First-principles data

wurtzite GaN (space group P63mc), S on N's site next to a vacancy of Ga, net spin 2 μB at charge 0 and 1 μB at charge -1 by DD-r2SCAN + one-dimensional multiphonon theory with HSE06 coupling (remark: from an extrapolated curve; such values missed their lab check badly, and real capture can be far faster) -> direct multiphonon electron capture cross-section at 300 K, charge state 0 3.5e-21 cm²
AlAs (aluminum arsenide), H at an interstitial site (H_i), net spin 1 μB at charge 0 and 0 μB at charge -1 by r2SCAN + one-dimensional multiphonon theory with HSE06 coupling (remark: one charge is never the lowest (negative U); from an extrapolated curve; such values missed their lab check badly, and real capture can be far faster) -> direct multiphonon electron capture cross-section at 300 K, charge state 0 5.4e-16 cm²
hexagonal La2O3 (space group P-3m1), C on O's site, net spin 1 μB at charge +1 and 2 μB at charge 0, in a metastable form at charge +1 by HSE06 + one-dimensional multiphonon theory (remark: one charge is never the lowest (negative U); a lower electronic state was found; the host also self-traps holes; depends on where the coupling is taken; such values missed their lab check badly, and real capture can be far faster) -> hole capture cross-section σ_p at 300 K via direct multiphonon emission, defect charge q = 0 before capture 1.3e-18 cm², hole capture cross-section σ_p at 150 K via direct multiphonon emission, defect charge q = 0 before capture 2.7e-19 cm², hole capture cross-section σ_p at 450 K via direct multiphonon emission, defect charge q = 0 before capture 5.6e-18 cm², hole capture coefficient C_p at 300 K by direct multiphonon capture, initial charge state 0 9.9e-12 cm³/s, activation energy of the hole capture cross section near 300 K for charge state 0 0.09 eV
InGaZnO4 (space group P2/m), Si on Ga's site next to a vacancy of In, with its cations ordered, on the In site with 6 O neighbours at a mean 2.19 Å, net spin 1 μB at charge -1 and 0 μB at charge -2 by DD-r2SCAN + one-dimensional multiphonon theory with HSE06 coupling (remark: such values missed their lab check badly, and real capture can be far faster) -> direct multiphonon electron capture cross-section at 300 K, charge state -1 8.3e-19 cm²